Simulation summary

DFT-PBE run on Ti2WMoSi4 in Pmm2 finished: mean density of states in a window of roughly ±0.4 eV centred on EF = 0.446 states/eV per atom
DFT (LDA) run on InAlNSb in P3m1, neutral interstitial hydrogen (Hᵢ), supercell of 36 atoms finished: mean density of states in a window of roughly ±0.4 eV centred on EF = 0.255 states/eV per atom
DFT-PBEsol run on Ti₂NbWCo₈ in Pmm2, neutral vacancy on the titanium sublattice (V_Ti) (next to 12 Co, 2 Ti and 2 W), supercell of 24 atoms finished: mean density of states in a window of roughly ±0.4 eV centred on EF = 1.451 states/eV per atom, max. atomic spin moment ms = 0.005 μB
DFT-PBEsol run on Pt₃In₇ in Im3̄m, gallium on the indium site (Ga_In) (7-fold site), Ga doping level: 3.57% finished: mean density of states in a window of roughly ±0.4 eV centred on EF = 0.270 states/eV per atom
DFT-r2SCAN run on HfZr₂N₃ in P3̄m1 finished: mean density of states in a window of roughly ±0.4 eV centred on EF = 0.314 states/eV per atom
rev-vdW-DF2 run on TaNb4N5 in P-6m2 finished: mean density of states in a window of roughly ±0.4 eV centred on EF = 0.149 states/eV per atom
DFT-PBEsol run on Mn3Co3Sn2 in Amm2, Ti substituting for Mn (site 1 of 2), 8.33% Ti finished: mean density of states in a window of roughly ±0.4 eV centred on EF = 1.114 states/eV per atom, degree of spin polarisation around EF = -33.49 %, total magnetization of the cell = 43.15 μB, max. atomic spin moment ms = 2.634 μB
DFT (LDA) run on AuInTe₂ in R3m (remark: doubtful) finished: mean density of states in a window of roughly ±0.4 eV centred on EF = 0.220 states/eV per atom